Calculated properties

compound & symmetry & functional & θ$_{D}$ from elastic constants [K] \\
\hline
SrLaSi2 & Pmc21 & GGA-PBEsol & 323.8 \\
RbCsTl2BrCl3 & Pm & GGA-PBEsol & 125.5 \\
ordered Mg$_{0.75}$Zn$_{0.25}$Se & No. 166 & GGA-PBEsol & 358.9 \\
MnAlPb & No. 62 & GGA-PBEsol & 202.7 \\
HfZrCo$_{2}$Zn & No. 44 & HSE & 274.8 \\
ScZrP$_{2}$ & No. 166 & GGA-PBEsol & 515.5 \\
Sr$_{2}$Ag$_{2}$MgO$_{2}$Se$_{2}$ & No. 139 & GGA-PBEsol & 332.6 \\
Cs$_{2}$Cu$_{2}$SSe & No. 38 & GGA-PBEsol & 130.5 \\
La$_{2}$RhSe & No. 166 & GGA-PBEsol & 229.2 \\
Y$_{2}$Si$_{3}$N$_{6}$ & No. 12 & PET-OMat-S (machine-learned potential) & 606.7 \\
NaLa$_{2}$TaS$_{6}$ & No. 146 & GGA-PBEsol & 202.4 \\
WCu2Ni & I4/mmm & GGA-PBEsol & 351.1 \\
Cr$_{2}$Sn & No. 139 & GGA-PBEsol & 438.8 \\
CdPbBr6 & R-3 & HSE & 139.5 \\
Cu$_{3}$PS$_{4}$ & No. 121 & GGA-PBEsol & 383.1 \\
In$_{5}$N$_{2}$PAs$_{2}$ & No. 44 & MACE-MPA-0 (machine-learned potential) & 256.1 \\